Simulation summary

r2SCAN+rVV10 predicts that one Co atom on suspended single-layer 1T-PtS2 with a closest-spaced pair of V_S, one per face (at the highest point of the minimum-energy path through the sheet) has a distance from the sheet's mid-plane of 1.74 Å and a Hirshfeld moment of Co of 2.46 μB. r2SCAN+rVV10 gives one Sn atom on suspended single-layer 1H-MoS2 with two vertically aligned S vacancies, one per face (at the highest point of the minimum-energy path through the sheet) a distance from the sheet's mid-plane of 0.99 Å and a Hirshfeld moment of Sn of 0.00 μB. r2SCAN+rVV10 predicts that one Se atom on free-standing graphene with a trivacancy (landing-site geometry) (remark: bonds of the sheet break open) has a distance from the sheet's mid-plane of 0.81 Å, a Bader charge of Se of 0.68 e, a magnetic moment in the PAW sphere of Se of 0.00 μB, a shortest distance from the guest Se to the sheet's C of 1.88 Å, a largest displacement of an atom of the sheet of 0.66 Å and a net spin moment of 0.00 μB. r2SCAN+rVV10 gives one P atom on suspended 1H-MoS2 monolayer with a closest-spaced top–bottom pair of S vacancies (landing-site geometry) a distance from the sheet's mid-plane of 1.46 Å, a Bader charge of P of -0.49 e, a magnetic moment in the PAW sphere of P of 0.17 μB, a shortest distance from the guest P to the sheet's Mo of 2.34 Å, a largest displacement of an atom of the sheet of 0.23 Å and a net spin moment of 1 μB. r2SCAN+rVV10 predicts that one N atom on freestanding h-BN monolayer with a V_B defect having its 3 rim sites occupied by substitutional O (saddle-point configuration for penetration) (remark: the highest hop lies on one face, not in the crossing; the top is a crossing of two spin states, not a saddle; changing places with one of the sheet's atoms may be far easier) has a distance from the sheet's mid-plane of 1.80 Å, a Bader charge of N of -0.44 e, a magnetic moment in the PAW sphere of N of 0.91 μB, a shortest distance from the guest N to the sheet's B of 1.67 Å, a largest displacement of an atom of the sheet of 0.35 Å and a deformation energy of the sheet of 0.56 eV.